{"compound": "Ge(100)-(2×1), with one OH and one H on each dimer, and every OH on the same side of the row", "system": "In atom (in C2H6In; bonded to 2 C, and to 2 O of the surface) of the adsorbed product of the step O-H* + InMe3 → O-InMe2* + CH4, coverage 0.78 per nm²", "method": "HSE06 ΔSCF on r2SCAN+rVV10 geometries", "remark": "its lab check passed, but had no case like this; its calibration, in a metal, may not carry over; the product may have lower forms", "core-level In 3d5/2 binding energy (from the vacuum level of the adsorbate-free surface, calibrated to one measured line) [eV]": 449.19}
{"compound": "HfO2 (amorphous, 6.7 surface OH per nm²)", "system": "In atom (bonded to 3 Cl, and to 2 O of the surface) of intact adsorbed InCl3, coverage 0.84 per nm²", "method": "HSE06 ΔSCF on r2SCAN+rVV10 geometries", "remark": "its lab check passed, but had no case like this; one small patch, and a learned potential made the glass; its calibration, in a metal, may not carry over", "core-level In 3d5/2 binding energy (from the vacuum level of the adsorbate-free surface, calibrated to one measured line) [eV]": 450.22}
{"compound": "surface-fluorinated bixbyite In2O3(111) (3.4 F_br/nm²)", "system": "surface In atom (bonded to 4 O, and to 2 F of the adsorbate; 1.1 Å below the adsorbate-free surface's top heavy atom; one of 2 alike) beside reacted MoF6 (split into F5MoO (with O from the slab, on In) and F (on In)), coverage 0.56 per nm²", "method": "r2SCAN ΔSCF on r2SCAN+rVV10 geometries", "remark": "its lab check passed, but had no case like this; its calibration, in a metal, may not carry over; other products may be lower", "core-level In 3d5/2 binding energy (from the vacuum level of the adsorbate-free surface, calibrated to one measured line) [eV]": 450.20}
{"compound": "α-quartz SiO2(10-10) with 7.6 vicinal silanols per nm²", "system": "In atom (in C2H6In; bonded to 2 C, and to 2 O of the surface) of the adsorbed product of the step O-H* + InMe3 → O-InMe2* + CH4, coverage 0.76 per nm²", "method": "PBEsol ΔSCF on r2SCAN+rVV10 geometries", "remark": "its lab check passed, but had no case like this; its calibration, in a metal, may not carry over; the product may have lower forms", "core-level In 3d5/2 binding energy (from the vacuum level of the adsorbate-free surface, calibrated to one measured line) [eV]": 450.53}
{"compound": "OH–Si(111) with 100% coverage of the atop sites", "system": "In atom (in C2H6In; bonded to 2 C, and to O of the surface) of reacted InMe3 (split into C2H7InO (with OH from the slab, with no bond to the surface) and CH3 (on Si)), coverage 0.87 per nm²", "method": "r2SCAN ΔSCF on r2SCAN+rVV10 geometries", "remark": "its lab check passed, but had no case like this; an idealized termination; its calibration, in a metal, may not carry over; other products may be lower; less sure, as electrons probably drifted into a level that the hole pulls down", "core-level In 3d5/2 binding energy (from the vacuum level of the adsorbate-free surface, calibrated to one measured line) [eV]": 450.20}
{"compound": "clean InAs(110) slab", "system": "surface In atom (bonded to 3 As, and to S of the adsorbate; 0.2 Å below the adsorbate-free surface's top heavy atom) beside the adsorbed product of the step H2S → SH* + H* (H2S dissociates at a bond to H), coverage 0.64 per nm²", "method": "PBEsol ΔSCF on r2SCAN+rVV10 geometries", "remark": "its lab check passed, but had no case like this; its calibration, in a metal, may not carry over; the product may have lower forms", "core-level In 3d5/2 binding energy (from the vacuum level of the adsorbate-free surface, calibrated to one measured line) [eV]": 448.89}